We ran optB86b-vdW on r2SCAN geometries on vacancy-mediated Ni diffusion in orthorhombic RhSi (rhodium silicide) (Pnma) (Rh-site species + V_Rh pair, cell setting b < a < c, chemical-potential range cut off by elemental precipitation or spontaneous vacancies, stability against other compounds not imposed) (remark: the same calculation in r2SCAN missed its lab check; diffusion in real samples may be far faster) and found that its Q with thermal equilibrium vacancies (Rh-rich limit) is 5.15 eV and its Q with thermal equilibrium vacancies (Si-rich limit) is 3.59 eV.

When a B-on-S substitution (B$_{\mathrm{S}}$) in sphalerite (zinc sulfide) is calculated with r2SCAN meta-GGA (remark: this charge state isn't settled), the B–S nearest-neighbour bond length for charge +3 is 1.85 Å and the B off-site displacement, q = +3 is 2.30 Å.